[r2SCAN-D4//ωB97X-D3(BJ)] product complex of the gas-phase silylation Rh(EtCp)(CO)2 + SiH4 → Rh(SiH3)(CO)2 + EtCpH, singlet; EtCpH: 1-ethylcyclopentadiene (remark: not checked against measurements): H_rel (298 K, separated reactants as zero) = 16.2 kJ/mol